DFT results

We ran r2SCAN on F on O's site next to N on O's site in HfO2 (Pca21) (charge +2, at a 3-fold site of O, C1 symmetry) and found that its bond length r(N–O) in the defect centre is 1.563 angstrom, its average distance between the defect F atom and 2 neighboring Hf atoms is 2.193 angstrom and its total spin magnetic moment is 0 μ_B.
We ran ωB97M-V without VV10//ωB97X-D3(BJ) on gaseous Mo(CO)4(SMe2) (name: tetracarbonyl(dimethyl sulfide)molybdenum) and found that its dipole moment is 6.02 D.
We ran r2SCAN+rVV10 on the etch step (*O)2(*SiH)SiH + H(g) → (*O)(*SiH)SiH2 + *O• (H• breaking the Si-O back bond, from the Si side; O inserted in two of its back bonds) on Si(100)-(2×1):H with one H on each dimer atom (1.18 nm² supercell) (remark: other bonds change too) and found that its zero-point energy correction to the reaction energy, from separated reactants to product is 0.20 eV.
When interstitially incorporated K in amorphous MgAl2O4 (charge state +1, averaged over cells) is calculated with r2SCAN (remark: a learned potential made the glass), the Bader charge of K at the transition state of migration is 0.77 e, the transition-state total magnetic moment for migration is 0 μ_B, the nearest-neighbour distance of K at the migration saddle point is 2.29 angstrom and the strain energy of the amorphous host at the migration saddle point is 3.43 eV.
When a Ga atom (neighbours O at 1.87, 1.88, 2.02, 2.03 and 2.09 Å; nearest metal In at 3.03 Å; 2.71 Å from the defect) at interstitial H (charge +1; as a hydroxyl; nearest metals In at 2.5 Å, In at 2.7 Å, In at 2.7 Å, Ga at 2.7 Å and Ga at 2.8 Å) in a-InGaZnO4 is calculated with LAK on r2SCAN geometries (remark: such values missed their lab check; a learned potential made the glass), the ⁷¹Ga QCC (C_Q) is -11.0 MHz and the quadrupolar asymmetry parameter ηQ is 0.51.
We ran r2SCAN+rVV10 on baddeleyite-type TiO2 with 3 Hf for Ti in 8 formula units (single SQS, zero stress, space group P1) (remark: not checked against measurements; the baddeleyite-type cell's phonons weren't tested) and found that its average bond length at the Hf sites is 2.098 angstrom, its effective CN of Hf atoms is 6.7, its average bond length at the Ti sites is 1.997 angstrom and its effective CN of Ti atoms is 6.1.
We ran optB88-vdW//rev-vdW-DF2 on the reaction Mo(CH2CHCH2)Cp(CO)* → MoCp(CO)* + CH2CHCH2* on Mo(110) (remark: the same calculation in rev-vdW-DF2 missed its lab check) and found that its Ea from the adsorbed reactant is 0.27 eV.
We ran HSE06 + a hydrogenic model with r2SCAN's band mass on As in an interstitial position (As(i)) in α-tin(II) oxide (remark: an unsure finite-size correction; a lower state may be missing; this method missed its lab check) and found that its E(−1/0) - E_VBM is 0.11 eV and its E_CBM - E(−1/0) is 0.23 eV.
We ran PBEsol + defect scattering theory on a W substitutional (W(Au)) in gold (Fm-3m) (remark: it's magnetic in only some functionals) and found that its residual resistivity increase per at.% of defects, dilute limit is 18.5 μΩ cm per at.%.
When an O vacancy holding one H in amorphous In-Ga-Zn oxide (In:Ga:Zn = 5:1:3) (charge -1, with H bonded to Zn at 1.64 Å, Zn at 1.73 Å, and 2.61 Å from the nearest O) is calculated with r2SCAN (remark: a learned potential made the glass; this method's wavenumbers just missed their lab check), the highest harmonic vibrational frequency of H is 1605 cm⁻¹ and the net charge on H by Bader partitioning is -0.46 e.
When gaseous CHCl (name: chloromethylene) is calculated with ωB97M-V//ωB97X-D3(BJ) (remark: a ground state's spin is unsure), the C 2p character of the orbital vacated on vertical ionization is 51 %, the Cl 3p character of the orbital vacated on vertical ionization is 24 %, the C 2s character of the orbital vacated on vertical ionization is 18 % and the rms radius of the hole orbital for vertical ionization is 1.4 angstrom.
When anatase TiO2:Mg,Ta (2 Mg and 4 Ta at Ti sites, 12-formula-unit cell) (lowest-energy configuration found, relaxed to zero stress, space group P-1) is calculated with r2SCAN+rVV10 (remark: not checked against measurements), the average bond length at the Ti sites is 1.952 angstrom, the shortest Ti bond length is 1.883 angstrom, the effective CN of Ti atoms is 5.9, the maximum atomic displacement of Ti relative to its ideal position is 0.06 angstrom, the average bond length at the Ta sites is 1.970 angstrom and the shortest Ta bond length is 1.917 angstrom.
When an In substitutional on W (In(W)) in 2H-tungsten(IV) sulfide is calculated with G0W0@r2SCAN + r2SCAN+rVV10 relaxation energies (remark: a doubtful quasiparticle; not converged with the cell's size; not checked against measurements), the E(−1/0) - E_VBM is 0.50 eV.
We ran RPBE on rescaled rev-vdW-DF2 geometries on the Si-terminated PtSi(011) surface with one Si atom at 5.1 Å depth replaced by Hf (axis convention b < a < c) (remark: the same calculation in rev-vdW-DF2 missed its lab check on pure metals) and found that its Hf-for-Si substitution energy vs. solid hafnium and silicon is 0.16 eV.
We ran CCSD(T)//ωB97X-D3(BJ) on the reaction SeH(NCO)(g) → Se(NCO)(g) + H(g) (remark: not checked against measurements) and found that its 0 K bond dissociation energy is 3.01 eV.
We ran r2SCAN-D4//PBE0-D3(BJ) on the gas-phase reaction Pt(PF3)4 → Pt(PF3)3 + PF3 (remark: not checked against measurements) and found that its reaction enthalpy ΔrH at T = 298 K is 128.2 kJ mol⁻¹.
When a Ga atom (bonded to 5 O at 1.82 to 2.10 Å) in amorphous In-Ga-Zn oxide (In:Ga:Zn = 2:1:3) (defect-free, quenched sample 1) is calculated with LAK on r2SCAN geometries (remark: such values missed their lab check; a learned potential made the glass), the ⁷¹Ga QCC (C_Q) is 18.8 MHz.
We ran transition-state theory on optB88-vdW//r2SCAN+rVV10 on the reaction Hf(NMe2)4 → C8H23HfN4* + H* (by C-H scission; Hf(NMe2)4 = tetrakis(dimethylamido)hafnium) at a full inhibitor layer of pyridine (bound by pyridine → C5H4N* + ½ H2; 4.7 per nm²) on clean W(110) (surface cell area 1.48 nm², p = 10 Pa) (remark: not checked against measurements; the inhibitors move aside, over an unknown barrier; with estimated vibrations) and found that its activation energy of the reaction from the adsorbed state, from the local Arrhenius slope at 250 °C is 2.19 eV, its lg(k/s⁻¹) for the reaction starting from the adsorbed state, 250 °C is -12.6, its log10 kr (reverse reaction, kr in s⁻¹) at 250 °C is 4.3 and its decadic logarithm of the reaction probability per incident molecule at 250 °C is -24.6.
When Zn on Si's site in HfSiO4 (I41/amd) (with the pure elements as reservoirs) is calculated with r2SCAN with HSE06 band edges (remark: not checked against measurements), the E_form (EF at midgap) is 5.85 eV and the lowest-formation-energy charge state at midgap is -2 e.
We ran harmonic transition-state theory on optB88-vdW//rev-vdW-DF2 on the Ti(NH)F* + H* → Ti(NH)* + HF* step on the (100) surface of TiN with mixed N/Ti termination (remark: the same calculation in rev-vdW-DF2 missed its lab check on barriers; freeing the products takes more than this barrier; a reactant or product has no intact minimum) and found that its log10(kf/s⁻¹) at 200 °C, per site at unit coverages is -13.1, its log10(kf/s⁻¹) at 300 °C, per site at unit coverages is -8.4 and its log10(kf/s⁻¹) at 400 °C, per site at unit coverages is -5.2.
When the aqueous conversion of [Cu(C6H12NO4)(H2O)] (roughly tetrahedral, singlet, ligand bound by 1 alcohol OH, 1 amine N and 1 carboxyl O, protonated at alcohol O and coordinated alcohol O) to [Cu(C6H12NO4)] (seesaw, singlet, ligand bound by 2 alcohol OH, 1 amine N and 1 carboxyl O, protonated at coordinated alcohol O ×2) (balanced by liquid water; ligand, in any protonation state: bicinate) is calculated with r2SCAN-D4/SMD//B3LYP-D4 with no outer waters (remark: not checked against measurements), the change in standard Gibbs free energy at 25 °C is 24.2 kJ mol⁻¹.
When the gas-phase reaction Rh(EtCp)(chd) → Rh(chd) + EtCp (chd: 1,3-cyclohexadiene) is calculated with optB88-vdW//PBE0-D3(BJ) (remark: not checked against measurements; a structure keeps a stray imaginary mode), the reaction enthalpy ΔrH at T = 298 K is 425.1 kJ mol⁻¹.
When P on O's site in α-quartz SiO2 (P3221) (net spin 1 μB at charge +4 and 0 μB at charge +3, in a metastable form at charge +3) is calculated with HSE06 (remark: it has rearranged away from the named sites; one charge is never the lowest (negative U); a lower electronic state was found; an unsure charge correction; such values missed their lab check), the E_rel (q = +4, from the q = +3 geometry) is 1.16 eV, the Huang–Rhys factor S for relaxation in charge state +4 from the geometry of charge state +3 is 25, the effective mode energy in charge state +4, one-dimensional +4/+3 configuration coordinate is 37 meV, the E_rel (q = +3, from the q = +4 geometry) is 1.14 eV, the Huang–Rhys factor S for relaxation in charge state +3 from the geometry of charge state +4 is 27 and the effective mode energy in charge state +3, one-dimensional +4/+3 configuration coordinate is 34 meV.
When gaseous MoCl3(OiPr)2 is calculated with PBE0-D3(BJ), the shortest Mo–Cl bond distance between the central atom and a ligand is 2.251 angstrom, the maximum centre–ligand Mo–Cl bond distance is 2.376 angstrom, the Mo-O internuclear separation (center-ligand) is 1.802 angstrom, the IAO net atomic charge on the central molybdenum atom is 1.46 e and the q(Mo) of the central atom from Bader analysis is 2.34 e.
When the elementary step Al(CH3)3I(ads) + Cu(ads) → Al(CH3)2I(ads) + Cu(CH3)(ads) on θ-CuAl2(001) with Al termination is calculated with harmonic transition-state theory on optB88-vdW//rev-vdW-DF2 (remark: the same calculation in rev-vdW-DF2 missed its lab check on barriers; the surface itself rearranges; only an estimate, as no saddle converged), the log10(kf/s⁻¹) at 200 °C, per site at unit coverages is 3.0, the log10(kf/s⁻¹) at 300 °C, per site at unit coverages is 4.8 and the log10(kf/s⁻¹) at 400 °C, per site at unit coverages is 6.1.
When Al0.67Sc0.33N (wurtzite), In content 16.7% of cation sites (zero external stress, random alloy modelled by one Al24Sc16In8N48 SQS) is calculated with PBEsol (remark: the same calculation in r2SCAN+rVV10 missed its lab check), the εxx^∞ (x ⊥ c) is 5.77 and the ε∞,∥ is 6.13.
When a two-atom system of uncharged Ca and Sb in free space (most stable electronic state found within the spin-unrestricted approach) is calculated with scalar-relativistic r2SCAN, the excess of α over β electrons at an interatomic distance of 1.3 Å is 1, the excess of α over β electrons at an interatomic distance of 1.4 Å is 1, the excess of α over β electrons at an interatomic distance of 1.5 Å is 1, the excess of α over β electrons at an interatomic distance of 1.6 Å is 1, the excess of α over β electrons at an interatomic distance of 1.8 Å is 1 and the excess of α over β electrons at an interatomic distance of 2 Å is 1.
When the coincidence interface of Si-terminated NiSi2(111) with Ti-terminated TiN(111) (7:12 coincidence cell, rotation angle 10.9°, TiN strained by -2.8% and -2.8%) is calculated with r2SCAN (remark: not checked against measurements; an idealized interface), the cleavage work within the NiSi2 film or substrate, leaving its interfacial layer attached is 2.17 J/m2.
When adsorbed ZnCl2 on bare Cu(111) (1.14 intact molecules per nm²) is calculated with vdW-DF2 (remark: at best metastable, as a reacted form is lower in r2SCAN+rVV10), the shortest Zn(adsorbate)-Cu(surface) bond length is 2.55 angstrom.
When an In atom (bonded to 5 O and 1 H; to 6 O without the defect; 2.16 Å from the defect) at an O vacancy holding one H (charge +1; as H on metal; the missing O was bonded to 2 In, 1 Ga and 1 Zn; nearest metals Zn at 1.9 Å, In at 2.2 Å, Ga at 2.4 Å, In at 2.6 Å and Zn at 3.1 Å) in amorphous mixed oxide of indium, gallium and zinc in the atomic proportions 2:1:2 is calculated with r2SCAN (remark: not checked against measurements; a learned potential made the glass; without the cell's charged background, about 0.2 eV higher per unit of positive charge; with the core hole its sign may differ), the initial-state In 1s core-level binding energy shift relative to the In average in the defect-free film is 0.58 eV and the initial-state In 1s core-level binding energy shift relative to the same atom in the defect-free structure is 0.40 eV.
When the gas-phase reaction [La(OEt)3]2 → 2 La(OEt)3 is calculated with a collision-limit estimate on r2SCAN-D4//PBE0-D3(BJ) (remark: not checked against measurements), the log10 of an upper bound on the high-pressure rate constant in s⁻¹ at 200 °C is -0.4, the log10 of an upper bound on the high-pressure rate constant in s⁻¹ at 300 °C is 3.6 and the log10 of an upper bound on the high-pressure rate constant in s⁻¹ at 400 °C is 6.4.
We ran rev-vdW-DF2 on RuH2(PF3)2 adsorption on Ru/Si-terminated CsCl-type RuSi(110) (remark: this method missed its lab check) and found that its formation energy relative to Ru(s), HF(g), PH3(g) and H2(g) is -5.31 eV.